Rh in place of one Ni atom in the top plane of the Ni-terminated δ-Ni2Si(100) surface, axes b < a < c
functional: r²SCAN+rVV10 on rescaled rev-vdW-DF2 geometries
remark: the same calculation in rev-vdW-DF2 missed its lab check on pure metals; run without spin, though it may be magnetic
solute segregation energy (zero at the corresponding site 4.4 Å deep, negative where this site is more stable): 0.08 eV

Ge(110) with a single hydrogen atom chemisorbed on each first-layer germanium atom, etch step (*Ge)(*GeH)2Ge• + CH3Cl(g) → (*Ge)(*GeH)2GeCl + CH3(g) (the dangling bond taking Cl from CH3Cl), 1.36 nm² slab model
functional: r²SCAN+rVV10
ZPE correction to the activation energy from the adsorbed state: -0.08 eV
ZPE correction to E_TS (referenced to the separated reactants): -0.07 eV
ZPE correction to the reactant adsorption energy: 0.01 eV
vibrational zero-point energy of the separated products relative to that of the separated reactants: -0.18 eV

silicon-rich hydrogenated amorphous silicon nitride (SiN:H) with 13% H (modelled as Si52N56H16), reaction Si-Si + H2 → Si-H + H-Si of one molecule with one Si-Si bond, at one 2.26 Å bond picked for a low transition state, with the attacked Si bonded to 3 N and 1 Si, and the leaving Si to 3 N and 1 Si at angles of 96°, 109° and 122° to the bond, in the product
functional: r²SCAN+rVV10
remark: the glass is a bond-switching model
Si(attacked)–Si(leaving) distance: 3.27 angstrom
Si–H distance (attacked atom to the molecule's attacking atom): 1.48 angstrom
r(attacking H···transferred H): 3.36 angstrom
Si···H distance (leaving atom to transferred atom): 1.41 angstrom

HfO2(-111) (monoclinic, clean surface), one impact of a neutral 25 eV Ar atom, off-normal angle 75°, line of incidence missing Hf at 0.9 Å below the top by 1.67 Å and O at 0.4 Å below the top by 1.94 Å, substrate at 0 K, z measured downward from the highest host atom, z < 0 above
functional: r²SCAN molecular dynamics
remark: one trajectory, not a mean
projectile depth d(t = 1.2 fs): -3.15 angstrom
projectile depth d(t = 7.1 fs): -2.98 angstrom
projectile depth d(t = 13 fs): -2.81 angstrom
projectile depth d(t = 18.9 fs): -2.64 angstrom
projectile depth d(t = 24.8 fs): -2.47 angstrom
projectile depth d(t = 30.7 fs): -2.30 angstrom

aqueous oxidation of the Si-B bond of SiH2(OH)-BH3⁻ (a cluster model of boron-doped silicon) by peracetic acid with HF, 3 extra explicit H2O, preassociated etchant at 1 mol/L, concerted oxidation
functional: ωB97M-V/SMD//B3LYP-D4
remark: this method missed its lab check; the change with temperature is unreliable; another of the molecules may react from a side branch more easily
overall free-energy barrier ΔG‡ (80 °C, largest climb from the reactants or any earlier minimum): 109.4 kJ mol⁻¹
log10 of the reaction rate per bond in 1/s from the Eyring equation at 80 °C with the preassociated etchant complex at 1 M: -3.3

an O vacancy with added 2 H near the interface of SiO2 on the polar faces of GaN, 1.4 Å into the amorphous SiO2 from interface 2, the N face, (000-1), of GaN against SiO2
functional: r²SCAN
remark: one site in one model; a metastable level in HSE06; includes a wider rearrangement of the stack; the same calculation in HSE06 missed its lab check
energy of the +2/+1 transition level relative to the valence-band edge of GaN: 2.25 eV

InAs (001) (beta2(2x4) reconstruction, otherwise clean), reaction AsH2C(CH3)3(g) + CH3* → AsHC(CH3)3* + CH4(g) (exchange with a surface group; the molecule's H atom bonds to the surface group's C atom, and the rest of the molecule stays on the surface) at a surface In atom at the trench's edge, H adsorbed on a neighbouring As atom, 2.96 nm² slab cell
functional: rev-vdW-DF2//r²SCAN+rVV10
remark: not checked against measurements
binding energy before reaction (negative if bound): -0.77 eV
energy of the separated products relative to the separated reactants: -0.76 eV
energy of the adsorbed products relative to the separated reactants, before desorption: -0.96 eV
desorption energy E_des (gaseous product): 0.19 eV

tantalum disilicide (TaSi2) (P6222), Fe interstitial (Fe_i)
functional: PBEsol on r²SCAN geometries
remark: not checked against measurements
heat of solution of Fe from bulk iron: 1.43 eV